compound & space group & case & theory & remark & result \\
\hline
cuprostibite (dicopper antimonide) & - & - & r2SCAN + spin-orbit coupling & not checked against measurements & electron-phonon interaction constant lambda 0.312; λ$_{tr}$ (∥ a) 0.358; transport electron-phonon coupling constant λ$_{tr}$ along c 0.308; Allen-Dynes logarithmic average phonon frequency 11.4 meV \\
BPd$_2$ & Pnnm & - & r2SCAN & not checked against measurements & electron-phonon interaction constant lambda 0.328; λ$_{tr}$ (∥ a) 0.337; transport electron-phonon coupling constant λ$_{tr}$ along b 0.356; transport electron-phonon coupling constant λ$_{tr}$ along c 0.374; Allen-Dynes logarithmic average phonon frequency 13.9 meV \\
AuCu3-type In$_3$Y & - & - & RPBE & not checked against measurements & electron-phonon interaction constant lambda 0.527; transport electron-phonon coupling constant λ$_{tr}$ 0.524; Allen-Dynes logarithmic average phonon frequency 10.3 meV \\
InLi$_2$Pt & F$\bar{4}$3m & - & RPBE & not checked against measurements & electron-phonon interaction constant lambda 0.426; transport electron-phonon coupling constant λ$_{tr}$ 0.430; Allen-Dynes logarithmic average phonon frequency 8.95 meV \\
LaOs$_2$Si$_2$ & I4/mmm & - & r2SCAN & not checked against measurements & electron-phonon interaction constant lambda 0.262; λ$_{tr}$ (∥ a) 0.284; transport electron-phonon coupling constant λ$_{tr}$ along c 0.295; Allen-Dynes logarithmic average phonon frequency 17.3 meV \\
L21 AlNbRu$_2$ & - & - & PBEsol & not checked against measurements; it has a gap in HSE06, so may be no metal & electron-phonon interaction constant lambda 0.0645; transport electron-phonon coupling constant λ$_{tr}$ 0.0639; Allen-Dynes logarithmic average phonon frequency 21.6 meV \\
Cu$_2$GaSr & R$\bar{3}$m & - & PBEsol & not checked against measurements & electron-phonon interaction constant lambda 0.422; λ$_{tr}$ (∥ a) 0.410; transport electron-phonon coupling constant λ$_{tr}$ along c 0.505; Allen-Dynes logarithmic average phonon frequency 9.84 meV \\
cubic Laves phase Al$_2$La & Fd$\bar{3}$m & - & r2SCAN + spin-orbit coupling & not checked against measurements & electron-phonon interaction constant lambda 0.658; transport electron-phonon coupling constant λ$_{tr}$ 0.632; Allen-Dynes logarithmic average phonon frequency 15.0 meV \\
PtPb & P63/mmc & - & RPBE & not checked against measurements & electron-phonon interaction constant lambda 0.829; λ$_{tr}$ (∥ a) 0.688; transport electron-phonon coupling constant λ$_{tr}$ along c 0.830; Allen-Dynes logarithmic average phonon frequency 6.37 meV \\
AgPt$_5$Si & P4/mmm & - & r2SCAN + spin-orbit coupling & not checked against measurements & electron-phonon interaction constant lambda 0.334; λ$_{tr}$ (∥ a) 0.326; transport electron-phonon coupling constant λ$_{tr}$ along c 0.336; Allen-Dynes logarithmic average phonon frequency 10.9 meV \\
Cu$_2$GeLi & Fm$\bar{3}$m & - & PBEsol & not checked against measurements & electron-phonon interaction constant lambda 0.350; transport electron-phonon coupling constant λ$_{tr}$ 0.356; Allen-Dynes logarithmic average phonon frequency 12.8 meV \\
L12 Ag$_3$Mg & Pm$\bar{3}$m & - & r2SCAN & not checked against measurements & electron-phonon interaction constant lambda 0.200; transport electron-phonon coupling constant λ$_{tr}$ 0.210; Allen-Dynes logarithmic average phonon frequency 12.8 meV \\
α-Al$_3$Y & - & - & PBEsol & not checked against measurements & electron-phonon interaction constant lambda 0.296; λ$_{tr}$ (∥ a) 0.295; transport electron-phonon coupling constant λ$_{tr}$ along c 0.317; Allen-Dynes logarithmic average phonon frequency 21.9 meV \\
CuNiSb$_2$ & P$\bar{3}$m1 & - & PBEsol & not checked against measurements & electron-phonon interaction constant lambda 0.300; λ$_{tr}$ (∥ a) 0.305; transport electron-phonon coupling constant λ$_{tr}$ along c 0.314; Allen-Dynes logarithmic average phonon frequency 12.7 meV \\
orthorhombic Ni$_3$Sb & - & axes labelled so that a is shorter than b & r2SCAN & not checked against measurements & electron-phonon interaction constant lambda 0.227; λ$_{tr}$ (∥ a) 0.267; transport electron-phonon coupling constant λ$_{tr}$ along b 0.243; transport electron-phonon coupling constant λ$_{tr}$ along c 0.258; Allen-Dynes logarithmic average phonon frequency 16.3 meV \\
B2 PdCu & Pm-3m & - & r2SCAN + spin-orbit coupling & not checked against measurements & electron-phonon interaction constant lambda 0.106; transport electron-phonon coupling constant λ$_{tr}$ 0.139; Allen-Dynes logarithmic average phonon frequency 12.7 meV \\
Zr3Al & Pm-3m & - & RPBE & not checked against measurements & electron-phonon interaction constant lambda 0.395; transport electron-phonon coupling constant λ$_{tr}$ 0.388; Allen-Dynes logarithmic average phonon frequency 16.3 meV \\
CsCl-type AlIr & - & - & PBEsol & not checked against measurements & electron-phonon interaction constant lambda 0.0975; transport electron-phonon coupling constant λ$_{tr}$ 0.0659; Allen-Dynes logarithmic average phonon frequency 15.5 meV \\
Ca$_2$MgPd$_2$ & Immm & - & r2SCAN + spin-orbit coupling & not checked against measurements & electron-phonon interaction constant lambda 0.170; λ$_{tr}$ (∥ a) 0.162; transport electron-phonon coupling constant λ$_{tr}$ along b 0.175; transport electron-phonon coupling constant λ$_{tr}$ along c 0.164; Allen-Dynes logarithmic average phonon frequency 13.9 meV \\
Pd5AgP & P4/mmm & - & PBEsol & not checked against measurements & electron-phonon interaction constant lambda 0.204; λ$_{tr}$ (∥ a) 0.208; transport electron-phonon coupling constant λ$_{tr}$ along c 0.218; Allen-Dynes logarithmic average phonon frequency 14.9 meV \\
Ru2Si & Pnma & - & r2SCAN + spin-orbit coupling & not checked against measurements & electron-phonon interaction constant lambda 0.444; λ$_{tr}$ (∥ a) 0.437; transport electron-phonon coupling constant λ$_{tr}$ along b 0.452; transport electron-phonon coupling constant λ$_{tr}$ along c 0.450; Allen-Dynes logarithmic average phonon frequency 19.3 meV \\
C49 titanium disilicide & Cmcm & - & RPBE & not checked against measurements & electron-phonon interaction constant lambda 0.183; λ$_{tr}$ (∥ a) 0.176; transport electron-phonon coupling constant λ$_{tr}$ along b 0.185; transport electron-phonon coupling constant λ$_{tr}$ along c 0.177; Allen-Dynes logarithmic average phonon frequency 30.5 meV \\
Rh2P & Fm-3m & - & r2SCAN + spin-orbit coupling & not checked against measurements & electron-phonon interaction constant lambda 0.184; transport electron-phonon coupling constant λ$_{tr}$ 0.173; Allen-Dynes logarithmic average phonon frequency 19.8 meV \\
LuOs$_2$Si$_2$ & I4/mmm & - & RPBE & not checked against measurements & electron-phonon interaction constant lambda 0.366; λ$_{tr}$ (∥ a) 0.375; transport electron-phonon coupling constant λ$_{tr}$ along c 0.407; Allen-Dynes logarithmic average phonon frequency 14.9 meV \\
Au$_2$GaMg & P6$_3$/mmc & - & RPBE & not checked against measurements & electron-phonon interaction constant lambda 0.371; λ$_{tr}$ (∥ a) 0.366; transport electron-phonon coupling constant λ$_{tr}$ along c 0.365; Allen-Dynes logarithmic average phonon frequency 8.90 meV \\
Heusler Cu$_2$InSc & Fm$\bar{3}$m & - & PBEsol & not checked against measurements & electron-phonon interaction constant lambda 0.289; transport electron-phonon coupling constant λ$_{tr}$ 0.321; Allen-Dynes logarithmic average phonon frequency 13.4 meV \\
Ge$_2$Ni$_3$Sr & P6$_3$/mmc & - & r2SCAN + spin-orbit coupling & not checked against measurements & electron-phonon interaction constant lambda 0.252; λ$_{tr}$ (∥ a) 0.266; transport electron-phonon coupling constant λ$_{tr}$ along c 0.267; Allen-Dynes logarithmic average phonon frequency 13.2 meV \\
Al$_8$Mo$_3$ & C2/m & - & r2SCAN & not checked against measurements; it has a gap in HSE06, so may be no metal & electron-phonon interaction constant lambda 0.0701; xx transport coupling constant λ$_{tr}$, with x parallel to a 0.0578; λ$_{tr}$ along b (yy) 0.0577; zz element of the transport electron-phonon coupling tensor λ$_{tr}$ 0.0555; Allen-Dynes logarithmic average phonon frequency 29.1 meV \\
D022 titanium trialuminide & I4/mmm & tetragonal D0_22-ordered, space group I4/mmm (No. 139) & PBEsol & not checked against measurements & electron-phonon interaction constant lambda 0.162; λ$_{tr}$ (∥ a) 0.180; transport electron-phonon coupling constant λ$_{tr}$ along c 0.160; Allen-Dynes logarithmic average phonon frequency 30.0 meV \\
cubic zirconium trialuminide & - & - & RPBE & not checked against measurements & electron-phonon interaction constant lambda 0.396; transport electron-phonon coupling constant λ$_{tr}$ 0.426; Allen-Dynes logarithmic average phonon frequency 22.8 meV \\
D022 Pd$_3$Ta & - & - & PBEsol & not checked against measurements & electron-phonon interaction constant lambda 0.170; λ$_{tr}$ (∥ a) 0.174; transport electron-phonon coupling constant λ$_{tr}$ along c 0.172; Allen-Dynes logarithmic average phonon frequency 16.0 meV \\
PPd$_5$Zn & P4/mmm & - & RPBE & not checked against measurements & electron-phonon interaction constant lambda 0.224; λ$_{tr}$ (∥ a) 0.230; transport electron-phonon coupling constant λ$_{tr}$ along c 0.239; Allen-Dynes logarithmic average phonon frequency 12.3 meV \\